alpha-aluminum(III) oxide, C(Al)–Ca(Al) center, charge -1, spin 1/2, about C1 symmetry, nucleus: Ca with 6 O at 2.06 to 2.37 Å, part of the defect, 3.18 Å from the atom with the most spin / HSE (remark: the isotropic part lacks core polarization) / A_iso(⁴³Ca): -1.70 MHz / anisotropic ⁴³Ca hyperfine constant b (A∥ = a + 2b): -0.37 MHz
[Co(C₆H₈N₃O₂)(H₂O)₃]+ in aqueous media, octahedral, quartet, ligand bound by 1 amine N, 1 carboxyl O and 1 ring N, protonated at ring N; ligand, in any protonation state: L-histidinate / B3LYP-D4/C-PCM with 12 explicit outer waters / avg. d(Co–N_ring): 2.108 Å / Co–N(ligand amine) distance (mean): 2.135 Å / average Co–O(carboxyl) bond length: 2.175 Å / average Co–OH₂ bond length: 2.162 Å / number of solute–H···OH₂ hydrogen bonds to the outer waters: 7 / count of accepted hydrogen bonds from outer-sphere water: 6
amorphous In-Ga-Zn oxide (In:Ga:Zn = 10:1:1), In atom (bonded to 5 O at 2.05 to 2.24 Å), defect-free, quenched sample 7 / r²SCAN (remark: such values missed their lab check, which had only other elements; a learned potential made the glass) / C_Q(¹¹⁵In): -141 MHz / asymmetry ηQ of the quadrupole coupling tensor: 0.77
the reaction SiH3Cl* → SiH3* + Cl* on Si-terminated tetragonal MoSi2(112) precovered with 6.5 Br per nm², 1.24 nm² cell / harmonic transition-state theory on optB88-vdW//rev-vdW-DF2 (remark: the same calculation in rev-vdW-DF2 missed its lab check on clean surfaces' barriers; the surface itself rearranges; the layer has a lower arrangement that the search missed; the barrier may be too high, as the path starts above the reactants' lowest state; the layer rearranges into a higher form than its reference, and a lower one may exist) / log₁₀ of the forward rate constant kf (s⁻¹) at 200 °C: -10.5 / log₁₀ of the forward rate constant kf (s⁻¹) at 300 °C: -6.6 / log₁₀ of the forward rate constant kf (s⁻¹) at 400 °C: -3.8
amorphous In-Zn oxide (In:Zn = 2:1), In atom (with a share of the trapped electrons; neighbours O at 2.11, 2.13, 2.13 and 2.23 Å; nearest metal In at 3.07 Å; 2.0 Å from the defect) at an O vacancy (charge 0; the missing O was bonded to 3 In; nearest metals In at 1.6 Å, In at 2.0 Å, In at 2.1 Å, Zn at 3.6 Å and Zn at 3.6 Å) / HSE06 on r2SCAN geometries (remark: such values missed their lab check, which had only other elements; a learned potential made the glass) / C_Q(¹¹⁵In): -117 MHz / asymmetry ηQ of the quadrupole coupling tensor: 0.46
the aqueous cleavage of the Si-N bond of SiF3-N(CH3)2 (a cluster model of SiCN) by H3PO4, 3 further explicit waters, etchant at 1 mol/L, associative path / PBE0-D3(BJ)/SMD//B3LYP-D4 (remark: this method missed its lab check; in ωB97M-V/SMD it lies below a neighboring minimum, so is no barrier from that side) / ΔG‡ for H transfer via TS3 measured from the separated reactants at 25 °C: -58.9 kJ/mol
adsorbate-free Cu(100) surface, ordered monolayer of the carboxylic acid C7H5F9O2 (R-COOH → RCOO* + ½ H2, R = 1H,1H,2H,2H-perfluorohexyl), packing density 2.63 molecules/nm², 1 per supercell / optB88-vdW on rev-vdW-DF2 geometries (remark: not checked against measurements; noisy by about 0.05 eV) / work function of the bare surface: 4.84 eV
2H-moly disulfide [P6₃/mmc, #194], F(S)–Se(S) center, 2H polytype, at the measured lattice, charge +1, atom: Se with 3 Mo at 2.51 to 2.53 Å, 6 S at 3.15 to 3.24 Å and 1 F at 3.18 Å, part of the defect / PBEsol ΔSCF on r2SCAN geometries (remark: such values missed their lab check, which had only other elements) / Se 3d core-level shift with respect to Se_S in the 0 charge state: 0.39 eV
monoclinic hafnium(IV) oxide [P2₁/c, #14], Rh(Hf) defect, charge +2, spin 3/2, about C1 symmetry, nucleus: Hf with 7 O at 2.02 to 2.27 Å, 3.88 Å from the atom with the most spin / r2SCAN on HSE06 geometries (remark: a lower, rearranged state exists) / spin density integrated over the atom's Voronoi cell: -0.009 electrons
a-InZnO (In:Zn = 1:3), Zn atom (bonded to 3 O; to 4 O without the defect; 1.48 Å from the defect) at an O vacancy with one H 3.9 Å away (charge -1; as H on metal; the missing O was bonded to 1 In and 3 Zn; the metals nearest to the vacant site are Zn at 1.5 Å, Zn at 1.7 Å, Zn at 1.8 Å, Zn at 2.6 Å and Zn at 2.9 Å) / HSE06 on r2SCAN geometries (remark: such values missed their lab check; a learned potential made the glass; metals trap two of the electrons, and in HSE06 such forms are almost never as stable as charge +1) / QCC C_Q for Zn-67: 14.8 MHz
Mo(110) bearing 0.5 ML O at threefold hollow sites in a (2×1) arrangement, band of the antisymmetric Mo-N stretch of NH2 bonded to two Mo (one mode per cell) at the reacting site after the step NH3 → NH2* + H* (NH3 dissociates at a bond to H), 1.1 nm² per periodic cell / GGA-PBEsol (remark: such values missed their lab check in r2SCAN+rVV10; the product may have lower forms) / harm. freq.: 378 cm⁻¹
zero-bias junction of FE Hf₀.₅Zr₀.₅O₂(001) (Pca2_1) with Ti-terminated TiN(111) on both sides, 8 cation planes thick, ordered alloy, rock-salt TiN strained to fit the film, abrupt single-domain model, polarization counted from cubic fluorite, with V in place of all the outermost cations and 1/2 O added for each outermost cation at its top interface, polarized away from the top interface / HSE06 band edges on the r2SCAN+rVV10 line-up (remark: this method missed its lab check; some inner layers became distorted; sensitive to spin) / φBn at the interface where P points from the electrode into the film: 2.62 eV / electron barrier height for polarization directed toward the interface: 0.98 eV / hole Schottky barrier height with polarization pointing away from the interface: 3.15 eV / EF − EV at the interface that the polarisation points towards: 4.79 eV
tetragonal germanium(IV) oxide, Cu(Ge) defect, charge +1, spin 2, about C2v symmetry, nucleus: Cu with 6 O at 1.90 to 1.98 Å, part of the defect and with the most spin / HSE / spin density integrated over the atom's Voronoi cell: 1.119 electrons / integrated s spin density inside the atomic PAW sphere: -0.010 electrons / local p-channel spin population (PAW-sphere projection): -0.015 electrons / Nd↑ − Nd↓ in the atom's PAW sphere: 1.145 electrons
a-In–Ga–Zn–O with cation ratio In:Ga:Zn = 2:1:3, O atom (bonded to 1 In, 1 Ga and 1 Zn at 1.81 to 2.09 Å), quenched, defect-free, sample ID 6 / HSE06 on r2SCAN geometries (remark: such values missed their lab check; a learned potential made the glass) / nuclear quadrupole coupling constant C_Q of ¹⁷O: 4.34 MHz
OCH₃-functionalized α-cristobalite SiO₂(101) (4.9 groups/nm²), S atom (in C2H5S; bonded to C, and to C of the surface; accepting an H bond from O) of reacted EtSH (split into C3H8S (with CH3 from the slab, with no bond to the surface) and H (on O)), adsorbed at an areal density of 0.61/nm² / r2SCAN ΔSCF on r2SCAN+rVV10 geometries (remark: its lab check passed, but had no case like this; other products may be lower) / S 2p3/2 BE (vs. E_vac of the adsorbate-free surface, one-point calibration to experiment): 168.12 eV
gaseous Si(OMe)3(Me-amd), name: (N,N'-dimethylacetamidinato)trimethoxysilane / B2GP-PLYP-D3(BJ)//ωB97X-D3(BJ) (remark: not checked against measurements; the ion is at best metastable) / VDE (anion): 0.91 eV
Ga₂O₃ with an amorphous structure, Ga atom (bonded to 5 O at 1.87 to 2.05 Å) (the higher in coupling of 2 such), quenched, defect-free, sample ID 8 / r²SCAN (remark: such values missed their lab check; a learned potential made the glass; the sign means little, as η is near 1) / ⁷¹Ga quadrupolar coupling constant C_Q: 12.2 MHz / asymmetry ηQ of the quadrupole coupling tensor: 1
AlN(101̄0) surface with one NH₂ bonded to each topmost Al atom and one H to each topmost N atom, reaction N-H* + N-Al(NH2)2* → (N)2Al(NH2)* + NH3 (condensation; following N-H* + AlMe3 → N-AlMe2* + CH4 and then N-AlMe2* + NH3 → N-AlMe(NH2)* + CH4 and then N-AlMe(NH2)* + NH3 → N-Al(NH2)2* + CH4; the grafted Al is bonded to one N and one NH2 of the surface), A_cell = 0.93 nm² / rev-vdW-DF2//r2SCAN+rVV10 (remark: not checked against measurements) / reaction energy at the most stable site found, to the separated products: 1.48 eV
LaCl₃(101̄0) surface, reaction La* + 3 Cl* + 3 HBr(g) → La vacancy + LaBr3(g) + 3 HCl(g) at a top La atom (originally bonded to 8 Cl), 1.96 nm² slab cell / rev-vdW-DF2//r2SCAN+rVV10 (remark: r2SCAN+rVV10 missed its lab check on which materials etch) / overall reaction energy per atom removed: 4.39 eV
aq. reaction forming Si(OH)₄ plus TiF₄ from HF plus TiF₃(OSi(OH)₃), solutes in molecular (undissociated) form, 1 M in pure water, implicit solvation only / PBE0-D3(BJ)/SMD//B3LYP-D4 (remark: checked against only a few measurements; the continuum hydrates HF too weakly) / ΔG_rxn at 25 °C: -24.3 kJ/mol
gas-phase reaction PtH₃F₃ + H₂ → PtH₄F₂ + HF / ωB97X-D3(BJ) (remark: a species has a lower, rearranged form; a species is a high-lying triplet, not what would really form) / d(Pt–H) of the new bond in the first product: 1.61 Å / MBO of the newly formed Pt–H bond in product 1: 0.74 / Hirshfeld atomic charge of platinum in product 1: 0.53 e
Si₃H₈* scission to SiH₃SiHSiH₃* + H* over Ni-terminated δ-phase Ni₂Si (100) (lattice axes b < a < c) carrying 2.9 preadsorbed CH₂CHCH₂ per nm², slab cell with a surface area of 1.05 nm² / optB88-vdW//rev-vdW-DF2 (remark: not checked against measurements; the layer rearranges into a higher form than its reference, and a lower one may exist; an adsorbate has partly split; it may split as it lands; an adsorbed state may be short-lived) / energy of reaction with all species adsorbed separately: -0.08 eV
atomic I adsorbed on Co/Si-terminated CoSi(100) precovered with 2.6 acac per nm², 1.56 nm² cell, acac: acetylacetonate / optB88-vdW//rev-vdW-DF2 (remark: the same calculation in rev-vdW-DF2 missed its lab check on clean surfaces; the layer rearranges into a higher form than its reference, and a lower one may exist) / adsorption energy E_ads (negative = bound): -2.39 eV
Ni₃Si (trinickel silicide) [Pm3̄m, #221], Mo(Si) defect / RPBE on r2SCAN geometries (remark: not checked against measurements) / Mo impurity formation energy, referenced to bulk Mo and bulk Si: 1.82 eV